DFT (PBEsol) run on Ta₂HfSiC₃ (No. 160) finished: formation energy = -0.45 eV/atom
HSE06 hybrid DFT run on Be₂BaNa₂F₈ (No. 166) finished: formation energy = -3.42 eV/atom
PET-MAD-S 1.6+D3(BJ) (machine-learned potential) run on In₃GaAs₃Bi (No. 8) finished: formation energy = -0.24 eV/atom
DFT (PBEsol) run on MgCu₂SiSSe₃ (No. 8) finished: formation energy = -0.57 eV/atom
r2SCAN meta-GGA run on ordered Mn₈Si₀.₅Ge₀.₅ (No. 12) finished: formation energy = 0.38 eV/atom
DFT (PBEsol) run on HfZn₃Se₂Br₆ (No. 14) finished: formation energy = -1.02 eV/atom
PET-OMat-S (machine-learned potential) run on CsTlRuBr6 (P42/mmc) finished: formation energy = -0.92 eV/atom
DFT-LDA run on ordered SnS₀.₂₅Se₀.₅Te₀.₂₅ (No. 99) finished: formation energy = -0.43 eV/atom
r2SCAN meta-GGA run on TiCdRb₂O₄ (No. 82) finished: formation energy = -2.25 eV/atom
r2SCAN meta-GGA run on PbZrCa₂O₆ (No. 14) finished: formation energy = -2.81 eV/atom
r2SCAN meta-GGA run on Ag₂SrS₂ (No. 139) finished: formation energy = -0.97 eV/atom
r2SCAN meta-GGA run on Na3RuF7 (Cm) (remark: doubtful: it includes the strain energy of another functional's geometry) finished: formation energy = -2.56 eV/atom